Computed values

compound & symmetry & case & functional & remark & result & observed \\
\hline
CaSn$_2$S$_5$ & P$\bar{1}$ & (010)-oriented surface, 12.8 Å film & GGA-PBEsol & - & surface energy 0.45 J/m2 & - \\
Rb2K2BeAs2 & - & (11-20) film, about 8 Å thick (on the ordered crystal's own axes), with Mg for the outermost Be & HISS & - & calculated band gap 0.93 eV & - \\
RbIn$_4$ & I4/mmm & neutral In antisite on the Rb site (InRb), 25-atom cell, In-rich & HSE06 hybrid DFT & doubtful: it includes the strain energy of another functional's geometry & formation energy 0.43 eV & - \\
Ga2AsSb & I-42d & (110) surface, 6.3 Å film & r2SCAN meta-GGA & - & surface energy 0.66 J/m2 & - \\
GdCd$_2$ & P6/mmm & (11$\bar{2}$0)-oriented surface, 9.8 Å film & HSE06 hybrid DFT & doubtful: it includes the strain energy of another functional's geometry & surface energy 1.05 J/m2 & - \\
Cd$_2$ZnS$_3$ & P6$_3$mc & - & HSE06 hybrid DFT & - & calculated smallest direct gap 2.391 eV & - \\
CrRh$_2$ & I4/mmm & - & PET-OMat-S (machine-learned potential) & - & shear modulus (Hill average) 130.6 GPa; Young's modulus (Hill average) 328.6 GPa; elastic constant C11 445.0 GPa; elastic constant C12 75.26 GPa; elastic constant C13 154.6 GPa; elastic constant C33 380.0 GPa & - \\
Ta$_8$V & I4/mmm & (110)-oriented surface, 13.8 Å film & r2SCAN meta-GGA & - & surface energy 2.52 J/m2 & - \\
Pb4Cd2O4Br3Cl & P1 & - & HSE06 hybrid DFT & - & calculated band gap 3.14 eV & - \\
RbMg4Sb3 & P4/mmm & neutral Rb vacancy, 32-atom cell, from the pure elements & r2SCAN meta-GGA & - & formation energy 2.96 eV & - \\
corundum-type V$_2$O$_3$ & R$\bar{3}$c & - & vdW-DF-cx & - & density of states within about 0.2 eV of the Fermi level 0.682 states/eV per atom; spin polarisation near the Fermi level 56.79 %; largest spin moment on one atom 1.136 μB & ordered moment 1.2 μB (for V) \\
ordered Ta$_{0.5}$Nb$_{2.5}$W & I4/mmm & (100)-oriented surface, 9.1 Å film & r2SCAN meta-GGA & - & mean distance to the nearest neighbour 2.720 Å; distance between the film's outermost nuclei 6.787 Å; shortest distance between two atoms 2.671 Å & - \\
ordered Mn$_3$Si$_{0.5}$Ge$_{0.5}$ & P4/mmm & - & PBEsol+DMFT & - & largest lasting moment of a d shell in the paramagnet 2.850 μB; largest instantaneous moment of a d shell 3.166 μB & - \\
CmCl$_3$ & P6$_3$/m & (0001)-oriented surface, 10.3 Å film & GGA-PBEsol & - & net magnetic moment 1.75 μB/atom & - \\
RbSbTe$_2$ & R3m & (11$\bar{2}$0)-oriented surface, 8.9 Å film & HSE06 hybrid DFT & - & electron affinity 2.64 eV & - \\
Ca$_2$SiSe$_4$ & Cmmm & - & mBEEF & - & volume 27.6 Å³/atom & - \\
Heusler FeCo$_2$Ga & - & - & r2SCAN meta-GGA & - & density of states within about 0.4 eV of the Fermi level 0.420 states/eV per atom; spin polarisation near the Fermi level -12.01 %; largest spin moment on one atom 2.899 μB & - \\
NiCu & R$\bar{3}$m & (10$\bar{1}$1)-oriented surface, 6.4 Å film & DFT-LDA & - & work function 4.89 eV & - \\
PtSbSe & Pmn2$_1$ & - & r2SCAN+D3(BJ) & - & density of states within about 0.2 eV of the Fermi level 0.484 states/eV per atom & - \\
Al5P3As2 & Cm & - & HSE06 hybrid DFT & - & volume 21.4 Å³/atom & - \\
NdScGe & I4/mmm & (001)-oriented surface, 7.9 Å film & PBEsol+SOC & - & calculated band gap 0.00 eV & - \\
EuIrSn$_2$ & Cmcm & (001)-oriented surface, 3.7 Å film & HSE06 hybrid DFT & - & density of states within about 0.2 eV of the Fermi level 0.533 states/eV per atom; spin polarisation near the Fermi level 29.24 %; largest spin moment on one atom 6.941 μB & - \\
MoIr$_2$ & Pnma & (100)-oriented surface, 9.5 Å film & HSEsol & doubtful: it includes the strain energy of another functional's geometry & surface energy 3.65 J/m2 & - \\
KHBr2 & I4/mcm & (100) surface, 14.5 Å film & PET-MAD-S 1.6 (machine-learned potential) & - & surface energy 0.13 J/m2 & - \\